Computed values

Crystal, System, Method, Remark, Result
reaction TaCp(CO)2* → TaCp(CO)* + CO* on N-terminated ε-TaN(10-11), -, rev-vdW-DF2, this method missed its lab check; a pose with a barely broken bond is lower, activation barrier from the adsorbed reactant 0.04 eV
reaction Si(CH3)2(OC(CF3)(CHC(CF3)(O)))* → hfac* + Si(CH3)2* on Cu(111), hfac: hexafluoroacetylacetonate, optB88-vdW//rev-vdW-DF2, not checked against measurements, reaction energy (each species adsorbed separately) 0.62 eV
amorphous In-Zn mixed oxide with a molar In-to-Zn ratio of 2:1, "O atom (bonded to 1 In and 3 Zn; 2.95 Å from the defect) at interstitial H (charge +1; as a hydroxyl; nearest metals Zn at 2.4 Å, In at 2.6 Å, In at 2.7 Å, In at 2.7 Å and Zn at 3.0 Å)", HSE06 on r2SCAN geometries, such values missed their lab check; a learned potential made the glass; includes a lasting rearrangement of the glass, quadrupole coupling C_Q of ¹⁷O -2.25 MHz
monoclinic (P21/c) Hf0.25Zr0.75O2 with Ga on 6.25% of the cation sites and compensating vacancies on 1.56% of the O sites, "stress-free, one quasi-random Zr23Hf7Ga2O63 cell", DFT-HSE06, -, mean static permittivity (at fixed strain) 18.5; lowest principal static permittivity (at fixed strain) 15.8; middle principal static permittivity (at fixed strain) 19.0; highest principal static permittivity (at fixed strain) 20.6